Simulation summary

According to HSE06, AgInTe2 (I-42d, tetragonal) has a theoretical band gap of 0.99 eV. Experimentally, it has a band gap of 1.0 eV (approximate).

According to r2SCAN, Ta6Ga5 (P6_3/mmc, hexagonal) has a theoretical band gap of 0.00 eV.

At the DD-RSH-CAM with spin-orbit coupling level, BaZrTeO6 (P-31c) shows a theoretical band gap of 6.63 eV.

At the r2SCAN level, RbNaSe2O7 (P-1, triclinic) shows a theoretical band gap of 4.07 eV.

At the HSE06 level, Na5AgO4 (C2/m) shows a theoretical band gap of 2.78 eV.

According to r2SCAN, Sc5HfRh6 (Cmmm, orthorhombic) has a theoretical band gap of 0.00 eV.

At the DD-RSH-CAM with spin-orbit coupling level, Ti2SnO6 (P4_2/mnm, tetragonal) shows a theoretical band gap of 4.22 eV.

At the r2SCAN level, Ba8TiW16O51(TeO3)7 (Cm, monoclinic) shows a theoretical band gap of 3.23 eV.

According to HSE06, La3Si2O (C2/c, monoclinic) has a theoretical band gap of 0.00 eV.

At the HSE06 level, Dy5Si2BO13 (Pm, monoclinic) (remark: 4f levels left out) shows a theoretical band gap of 6.26 eV.

At the HSE06 level, Ga2GeS (I-42d, tetragonal) shows a theoretical band gap of 1.57 eV.

According to HSE06 with spin-orbit coupling, LiScSe2 (R-3m) has a theoretical band gap of 1.85 eV.